Compound	Space group	Case	Method	Remark	WF [eV]
IrInO4(001) surface	P21/c	10.5 Å film	r2SCAN+SOC	doubtful: the smearing may have much effect on the result	5.8
CaAg4P2(001) surface	P42/mnm	6.1 Å film	DFT-r2SCAN	-	4.6
BiInSb2Te6	-	bromine dopant on a tellurium site (Br_Te) (next to 1 In and 2 Sb) in a sheet, 1 in 12	MS2	doubtful	4.5
V3W6Cr2(110) surface	C2/m	12.7 Å film	DFT-HSE06	-	4.7
W2MoCrN4(11-20) surface	P-6m2	7.0 Å film	DFT-PBEsol	-	4.5
Hf3RhS6(11-20) surface	R-3	9.1 Å film	DFT-PBEsol	-	5.1
Zr3NO(0001) surface	R-3	15.6 Å film	DFT-HSE06	-	4.1
Pt3Ga	-	(101) film, about 9 Å thick, with Ni for the outermost Pt	EV93	doubtful	4.2
LiTl(110) surface	Pm-3m	16.9 Å film	DFT-PBEsol	-	3.6
Nb2VAu(110) surface	P4/mmm	4.6 Å film	HISS	-	4.2
Ta3B2(101) surface	P4/mbm	4.3 Å film	DFT-HSE06	-	3.8
Ag8Zn2Ga(110) surface	C2/m	7.8 Å film	r2SCAN+SOC	-	4.2
Ti4CuBi2	I4/mcm	(101) surface, 4.4 Å film	DFT-PBEsol	-	4.2
CoSn4(010) surface	Ccce	11.5 Å film	DFT-r2SCAN	doubtful: this method may have relaxed the cell to another structure than the given one	4.5
TiRu6Si5	Cmmm	(010) surface, 6.2 Å film	DFT-r2SCAN	-	4.9
Ca6IrAg5(010) surface	Cmmm	7.6 Å film	DFT-r2SCAN	-	3.1